Calculated properties

Σ89 (850)[001] symmetric tilt grain boundary in fcc Cu by RPBE (remark: not checked against measurements) → work of separation 2.05 J/m²